First-principles data

Formula, Case, Method, Remark, Energy of the Ta_Ru–V_Ru pair relative to the most stable Ta state there [eV]
Ta diffusion along the coincidence interface of Ru(0001) with Ta-terminated WC-type TaN(0001), "16:13 coincidence cell, rotation angle 13.9°, TaN strained by 2.2% and 2.2%", DFT (PBEsol), "the same calculation in r2SCAN missed its lab check; an idealized interface; metastable, as the host can rebuild around the defect", 1.52